DFT results

[DFT-PBE] Li2TaNbO6 (space group R3), +1.2% biaxial strain in the (0001) plane: strain energy per atom = 2.030 meV/atom, average in-plane stress (σ_xx + σ_yy)/2 (tensile > 0) = 2.566 GPa
[PET-OMat-S (machine-learned potential)] La2Ni8AlGa (space group P-6m2), +4.5% shear strain between [1-100] and [0001]: strain energy per atom = 5.108 meV/atom, tangential stress = 2.420 GPa